a single interstitial La atom in a-Ti35Al15N50 (largest interstitial voids as initial sites, relaxed, arithmetic mean over sites) was studied in PBEsol on r²SCAN geometries (remark: the same calculation in r2SCAN missed its lab check; a learned potential made the glass; an estimate, as the glass settled further at some sites; single hops understate the barrier to diffusion), where its insertion energy at the transition state of the easiest hop, with respect to bulk La equals 1.33 eV. Within RPBE on r²SCAN geometries, a single interstitial W atom in a-W36Si14N50 (largest interstitial voids as initial sites, relaxed, arithmetic mean over sites) (remark: the same calculation in r2SCAN missed its lab check; a learned potential made the glass; an estimate, as the glass settled further at some sites; other atoms move most in some hops; single hops understate the barrier to diffusion) is found to have an insertion energy at the transition state of the easiest hop, with respect to bulk W of 2.52 eV. Within r2SCAN meta-GGA, an extra Pt atom in amorphous Ti37Al27C36 (relaxed from the largest voids, mean over sites) (remark: this method missed its lab check; a learned potential made the glass; an estimate, as the glass settled further at some sites; single hops understate the barrier to diffusion) is found to have an insertion energy at the transition state of the easiest hop, with respect to bulk Pt of -0.72 eV. Within PBEsol on r²SCAN geometries, a single interstitial Ru atom in a-W50Si20N30 (largest interstitial voids as initial sites, relaxed, arithmetic mean over sites) (remark: the same calculation in r2SCAN missed its lab check; a learned potential made the glass; an estimate, as the glass settled further at some sites; single hops understate the barrier to diffusion) is found to have an insertion energy at the transition state of the easiest hop, with respect to bulk Ru of 1.69 eV.